[PBEsol] PtNiGeSi (No. 31), (001) biaxial strain, ε = +1.2%: volume = 14.2 Å³/atom